First-principles data

wurtzite AlN alloyed with Lu at 16.7% of the cation sites, (0001) film at -2% biaxial strain, one quasi-random Al40Lu8N48 cell, single domain | r²SCAN (remark: not checked against measurements) | piezoelectric coefficient e33: 1.31 C m⁻² | piezoelectric coefficient e31: -0.73 C m⁻² | piezoelectric coefficient e15: -0.46 C m⁻² | e31,f: -1.21 C m⁻²
wurtzite GaN co-doped with Mg (8.33% of cation sites) and Ti (8.33% of cation sites), (0001) film at 0% biaxial strain, one quasi-random Ga40Mg4Ti4N48 cell, single domain | LDA (remark: not checked against measurements) | piezoelectric coefficient e33: 1.05 C m⁻² | piezoelectric coefficient e31: -0.47 C m⁻² | piezoelectric coefficient e15: -0.28 C m⁻² | e31,f: -0.80 C m⁻²
wurtzite Al0.67Sc0.33N with Mg on 6.25% of the cation sites and compensating vacancies on 2.08% of the N sites, stress-free, one quasi-random Al29Sc16Mg3N47 cell, single domain | LDA (remark: not checked against measurements) | piezoelectric coefficient e33: 3.05 C m⁻² | piezoelectric coefficient e31: -0.74 C m⁻² | piezoelectric coefficient e15: -0.27 C m⁻² | e31,f: -3.26 C m⁻²
vacancy-compensated Cr-doped Pca2₁ HfO2, Cr on 18.8% of cation sites and vacancies on 4.69% of O sites, stress-free, one quasi-random Hf26Cr6O61 cell, single domain, axis 1 the long one and 3 along the polarization as counted from fluorite | GGA-PBEsol (remark: not checked against measurements) | piezoelectric coefficient e33: -1.52 C m⁻² | piezoelectric coefficient e31: -0.73 C m⁻² | piezoelectric coefficient e32: -0.92 C m⁻² | piezoelectric coefficient e15: -0.24 C m⁻² | piezoelectric coefficient e24: 0.46 C m⁻²
polar orthorhombic (Pca21) ZrO2 with Al on 12.5% of the cation sites and compensating vacancies on 3.12% of the O sites, with the dopants filling adjacent cation planes in turn, normal to the polar phase's b axis, stress-free, Zr28Al4O62 cell, single domain, axis 1 the long one and 3 along the polarization as counted from fluorite | HSE (remark: not checked against measurements; the polar phase is strongly distorted) | piezoelectric coefficient e33: -0.50 C m⁻² | piezoelectric coefficient e31: -0.32 C m⁻² | piezoelectric coefficient e32: -0.73 C m⁻² | piezoelectric coefficient e15: -0.18 C m⁻² | piezoelectric coefficient e24: 0.98 C m⁻²
wurtzite Al0.75Sc0.25N with Zn on 12.5% of the cation sites and compensating vacancies on 4.17% of the N sites, stress-free, one quasi-random Al30Sc12Zn6N46 cell, single domain | HSE (remark: not checked against measurements) | piezoelectric coefficient e33: 2.28 C m⁻² | piezoelectric coefficient e31: -0.55 C m⁻² | piezoelectric coefficient e15: -0.23 C m⁻² | e31,f: -1.81 C m⁻²
wurtzite AlN with Sc on 33.3% of the cation sites, (0001) film at -2% biaxial strain, one quasi-random Al32Sc16N48 cell, single domain | LDA (remark: not checked against measurements) | piezoelectric coefficient e33: 2.04 C m⁻² | piezoelectric coefficient e31: -0.82 C m⁻² | piezoelectric coefficient e15: -0.41 C m⁻² | e31,f: -2.02 C m⁻²
hafnium-doped wurtzite AlN (6.25% of the cation sites) with 2.08% compensating cation vacancies, (0001) film at -1% biaxial strain, one quasi-random Al44Hf3N48 cell, single domain | r2SCAN+rVV10 (remark: not checked against measurements) | piezoelectric coefficient e33: 1.49 C m⁻² | piezoelectric coefficient e31: -0.62 C m⁻² | piezoelectric coefficient e15: -0.40 C m⁻² | e31,f: -1.09 C m⁻²
wurtzite AlN alloyed with Ga at 16.7% of the cation sites, stress-free, one quasi-random Al40Ga8N48 cell, single domain | r2SCAN+rVV10 (remark: not checked against measurements) | piezoelectric coefficient e33: 1.34 C m⁻² | piezoelectric coefficient e31: -0.56 C m⁻² | piezoelectric coefficient e15: -0.33 C m⁻² | e31,f: -0.92 C m⁻²
wurtzite Al0.67Sc0.33N with Zn on 4.17% of the cation sites and O on 4.17% of the anion sites, stress-free, one quasi-random Al30Sc16Zn2N46O2 cell, single domain | r2SCAN+rVV10 (remark: not checked against measurements) | piezoelectric coefficient e33: 2.89 C m⁻² | piezoelectric coefficient e31: -0.75 C m⁻² | piezoelectric coefficient e15: -0.24 C m⁻² | e31,f: -2.75 C m⁻²
polar orthorhombic (Pca21) ZrO2 with Dy on 18.8% of the cation sites and compensating vacancies on 4.69% of the O sites, stress-free, one quasi-random Zr26Dy6O61 cell, single domain, axis 1 the long one and 3 along the polarization as counted from fluorite | HSE (remark: not checked against measurements; the polar phase is strongly distorted; a more distorted form of the stress-free polar phase is lower) | piezoelectric coefficient e33: -0.03 C m⁻² | piezoelectric coefficient e31: 0.16 C m⁻² | piezoelectric coefficient e32: -0.31 C m⁻² | piezoelectric coefficient e15: 0.16 C m⁻² | piezoelectric coefficient e24: 0.73 C m⁻²
vacancy-compensated La-doped Pca2₁ ZrO2, La on 12.5% of cation sites and vacancies on 3.12% of O sites, (111) film at 0% biaxial strain, one quasi-random Zr28La4O62 cell, single domain, axis 1 the long one and 3 along the polarization as counted from fluorite | r2SCAN+rVV10 (remark: not checked against measurements; the polar phase is strongly distorted) | piezoelectric coefficient e33: -0.44 C m⁻² | piezoelectric coefficient e31: -0.18 C m⁻² | piezoelectric coefficient e32: -0.67 C m⁻² | piezoelectric coefficient e15: 0.15 C m⁻² | piezoelectric coefficient e24: 0.72 C m⁻²
orthorhombic (oIII, Pca2_1) HfO2 with 4.69% of its oxygen sites left vacant without charge compensation, stress-free, Hf32O61 cell, single domain, axis 1 the long one and 3 along the polarization as counted from fluorite | GGA-PBEsol (remark: not checked against measurements) | piezoelectric coefficient e33: -1.74 C m⁻² | piezoelectric coefficient e31: -1.31 C m⁻² | piezoelectric coefficient e32: -1.37 C m⁻² | piezoelectric coefficient e15: -0.15 C m⁻² | piezoelectric coefficient e24: 0.71 C m⁻²
vacancy-compensated Y-doped Pca2₁ HfO2, Y on 6.25% of cation sites and vacancies on 1.56% of O sites, (001) film at 0% biaxial strain, one quasi-random Hf30Y2O63 cell, single domain, axis 1 the long one and 3 along the polarization as counted from fluorite | GGA-PBEsol (remark: not checked against measurements) | piezoelectric coefficient e33: -1.26 C m⁻² | piezoelectric coefficient e31: -1.30 C m⁻² | piezoelectric coefficient e32: -1.32 C m⁻² | piezoelectric coefficient e15: -0.19 C m⁻² | piezoelectric coefficient e24: 0.65 C m⁻²
cation-codoped polar orthorhombic ZrO2 containing Al (6.25% of cation sites) and Ta (6.25% of cation sites), (001) film at -2% biaxial strain, one quasi-random Zr28Al2Ta2O64 cell, single domain, axis 1 the long one and 3 along the polarization as counted from fluorite | GGA-PBEsol (remark: not checked against measurements; functionals disagree widely) | piezoelectric coefficient e33: -1.00 C m⁻²
wurtzite Al0.67Sc0.33N alloyed with B at 8.33% of the cation sites, (0001) film at -1% biaxial strain, one quasi-random Al28Sc16B4N48 cell, single domain | GGA-PBEsol (remark: not checked against measurements) | piezoelectric coefficient e33: 1.93 C m⁻² | piezoelectric coefficient e31: -0.84 C m⁻² | piezoelectric coefficient e15: -0.31 C m⁻² | e31,f: -2.11 C m⁻²
vacancy-compensated Mg-doped Pca2₁ ZrO2, Mg on 3.12% of cation sites and vacancies on 1.56% of O sites, (111) film at +2% biaxial strain, one quasi-random Zr31MgO63 cell, single domain, axis 1 the long one and 3 along the polarization as counted from fluorite | LDA (remark: not checked against measurements) | piezoelectric coefficient e33: -1.17 C m⁻² | piezoelectric coefficient e31: -0.79 C m⁻² | piezoelectric coefficient e32: -1.65 C m⁻² | piezoelectric coefficient e15: -0.09 C m⁻² | piezoelectric coefficient e24: 1.09 C m⁻²
wurtzite Al0.67Sc0.33N co-doped with Zn (8.33% of cation sites) and Hf (8.33% of cation sites), stress-free, one quasi-random Al24Sc16Hf4Zn4N48 cell, single domain | GGA-PBEsol (remark: not checked against measurements; functionals disagree widely) | piezoelectric coefficient e33: 3.64 C m⁻²
wurtzite AlN with Sc on 25% of the cation sites, (0001) film at +3% biaxial strain, one quasi-random Al36Sc12N48 cell, single domain | r²SCAN (remark: not checked against measurements) | piezoelectric coefficient e33: 3.11 C m⁻² | piezoelectric coefficient e31: -0.59 C m⁻² | piezoelectric coefficient e15: -0.07 C m⁻² | e31,f: -2.71 C m⁻²
polar orthorhombic (Pca21) ZrO2 with Gd on 12.5% of the cation sites and compensating vacancies on 3.12% of the O sites, (111) film at +2% biaxial strain, one quasi-random Zr28Gd4O62 cell, single domain, axis 1 the long one and 3 along the polarization as counted from fluorite | r2SCAN+rVV10 (remark: not checked against measurements; the polar phase is strongly distorted; a more distorted form of the stress-free polar phase is lower; functionals disagree widely) | piezoelectric coefficient e33: -0.32 C m⁻²
vacancy-compensated Er-doped Pca2₁ Hf0.5Zr0.5O2, Er on 6.25% of cation sites and vacancies on 1.56% of O sites, (111) film at 0% biaxial strain, one quasi-random Hf15Zr15Er2O63 cell, single domain, axis 1 the long one and 3 along the polarization as counted from fluorite | GGA-PBEsol (remark: not checked against measurements) | piezoelectric coefficient e33: -1.23 C m⁻² | piezoelectric coefficient e31: -1.19 C m⁻² | piezoelectric coefficient e32: -1.44 C m⁻² | piezoelectric coefficient e15: -0.17 C m⁻² | piezoelectric coefficient e24: 0.71 C m⁻²
wurtzite ZnO alloyed with Mg at 16.7% of the cation sites, (0001) film at +2% biaxial strain, one quasi-random Zn40Mg8O48 cell, single domain | r2SCAN+rVV10 (remark: not checked against measurements) | piezoelectric coefficient e33: 1.74 C m⁻² | piezoelectric coefficient e31: -0.54 C m⁻² | piezoelectric coefficient e15: -0.42 C m⁻² | e31,f: -1.68 C m⁻²
vacancy-compensated Fe-doped Pca2₁ ZrO2, Fe on 6.25% of cation sites and vacancies on 1.56% of O sites, stress-free, one quasi-random Zr30Fe2O63 cell, single domain, axis 1 the long one and 3 along the polarization as counted from fluorite | HSE (remark: not checked against measurements) | piezoelectric coefficient e33: -1.15 C m⁻² | piezoelectric coefficient e31: -1.92 C m⁻² | piezoelectric coefficient e32: -1.74 C m⁻² | piezoelectric coefficient e15: -0.29 C m⁻² | piezoelectric coefficient e24: 0.73 C m⁻²
cation-codoped polar orthorhombic ZrO2 containing Sr (3.12% of cation sites) and W (3.12% of cation sites), stress-free, one quasi-random Zr30SrWO64 cell, single domain, axis 1 the long one and 3 along the polarization as counted from fluorite | r2SCAN+rVV10 (remark: not checked against measurements) | piezoelectric coefficient e33: -1.88 C m⁻² | piezoelectric coefficient e31: -2.25 C m⁻² | piezoelectric coefficient e32: -1.99 C m⁻² | piezoelectric coefficient e15: -0.30 C m⁻² | piezoelectric coefficient e24: 0.76 C m⁻²
wurtzite Al0.75Sc0.25N with Ca on 18.8% of the cation sites and compensating vacancies on 6.25% of the N sites, stress-free, one quasi-random Al27Sc12Ca9N45 cell, single domain | r2SCAN+rVV10 (remark: not checked against measurements) | piezoelectric coefficient e33: 2.76 C m⁻² | piezoelectric coefficient e31: -0.47 C m⁻² | piezoelectric coefficient e15: -0.20 C m⁻² | e31,f: -2.47 C m⁻²
wurtzite AlN alloyed with Nd at 4.17% of the cation sites, stress-free, one quasi-random Al46Nd2N48 cell, single domain | HSE (remark: not checked against measurements) | piezoelectric coefficient e33: 1.54 C m⁻² | piezoelectric coefficient e31: -0.60 C m⁻² | piezoelectric coefficient e15: -0.38 C m⁻² | e31,f: -1.08 C m⁻²
polar orthorhombic (Pca21) ZrO2 with N on 6.25% of the anion sites and compensating vacancies on 3.12% of the O sites, stress-free, Zr32O58N4 cell, single domain, axis 1 the long one and 3 along the polarization as counted from fluorite | r2SCAN+rVV10 (remark: not checked against measurements; the polar phase is strongly distorted; a more distorted form of the stress-free polar phase is lower) | piezoelectric coefficient e33: -0.40 C m⁻² | piezoelectric coefficient e31: -0.49 C m⁻² | piezoelectric coefficient e32: -0.93 C m⁻² | piezoelectric coefficient e15: 0.10 C m⁻² | piezoelectric coefficient e24: 1.02 C m⁻²
cation-codoped polar orthorhombic HfO2 containing Lu (3.12% of cation sites) and Ta (3.12% of cation sites), stress-free, one quasi-random Hf30LuTaO64 cell, single domain, axis 1 the long one and 3 along the polarization as counted from fluorite | r²SCAN (remark: not checked against measurements) | piezoelectric coefficient e33: -1.28 C m⁻² | piezoelectric coefficient e31: -1.92 C m⁻² | piezoelectric coefficient e32: -1.46 C m⁻² | piezoelectric coefficient e15: -0.30 C m⁻² | piezoelectric coefficient e24: 0.64 C m⁻²
vacancy-compensated Cr-doped Pca2₁ ZrO2, Cr on 6.25% of cation sites and vacancies on 1.56% of O sites, stress-free, one quasi-random Zr30Cr2O63 cell, single domain, axis 1 the long one and 3 along the polarization as counted from fluorite | LDA (remark: not checked against measurements) | piezoelectric coefficient e33: -1.79 C m⁻² | piezoelectric coefficient e31: -0.78 C m⁻² | piezoelectric coefficient e32: -1.45 C m⁻² | piezoelectric coefficient e15: -0.05 C m⁻² | piezoelectric coefficient e24: 0.73 C m⁻²
cation-codoped polar orthorhombic HfO2 containing Lu (6.25% of cation sites) and Ta (6.25% of cation sites), stress-free, one quasi-random Hf28Lu2Ta2O64 cell, single domain, axis 1 the long one and 3 along the polarization as counted from fluorite | r2SCAN+rVV10 (remark: not checked against measurements) | piezoelectric coefficient e33: -1.39 C m⁻² | piezoelectric coefficient e31: -1.63 C m⁻² | piezoelectric coefficient e32: -1.43 C m⁻² | piezoelectric coefficient e15: -0.23 C m⁻² | piezoelectric coefficient e24: 0.66 C m⁻²
wurtzite Al0.83Sc0.17N alloyed with Gd at 16.7% of the cation sites, stress-free, one quasi-random Al32Sc8Gd8N48 cell, single domain | GGA-PBEsol (remark: not checked against measurements) | piezoelectric coefficient e33: 2.20 C m⁻² | piezoelectric coefficient e31: -0.70 C m⁻² | piezoelectric coefficient e15: -0.36 C m⁻² | e31,f: -1.97 C m⁻²
vacancy-compensated Be-doped Pca2₁ Hf0.5Zr0.5O2, Be on 3.12% of cation sites and vacancies on 1.56% of O sites, (111) film at -2% biaxial strain, one quasi-random Zr16Hf15BeO63 cell, single domain, axis 1 the long one and 3 along the polarization as counted from fluorite | LDA (remark: not checked against measurements) | piezoelectric coefficient e33: -1.94 C m⁻² | piezoelectric coefficient e31: -0.93 C m⁻² | piezoelectric coefficient e32: -1.60 C m⁻² | piezoelectric coefficient e15: -0.11 C m⁻² | piezoelectric coefficient e24: 0.75 C m⁻²